Calculated properties

* cubic Au3Ti (Pm-3m): DFT-LDA formation enthalpy -0.12 eV/atom
* La2InCuSi2 (P-6m2): r²SCAN formation enthalpy -0.62 eV/atom
* orthorhombic SrB2O4 (Cccm): SevenNet-l3i5 (machine-learned potential) formation enthalpy -2.63 eV/atom
* hexagonal TiNbZrN3 (P6322): GGA-PBEsol formation enthalpy -1.40 eV/atom
* orthorhombic In5N2P2As (Imm2): DFT-LDA (remark: doubtful: it includes the strain energy of another functional's geometry) formation enthalpy -0.07 eV/atom
* PbAg2Se2 (P-3m1): PET-MAD-S 1.6 (machine-learned potential) formation enthalpy -0.34 eV/atom
* trigonal V2TiSrO8 (P-3m1): MS0 (remark: doubtful: it includes the strain energy of another functional's geometry) formation enthalpy -2.89 eV/atom
* orthorhombic RuTi2 (Cmcm): rev-vdW-DF2 (remark: doubtful: it includes the strain energy of another functional's geometry) formation enthalpy -0.54 eV/atom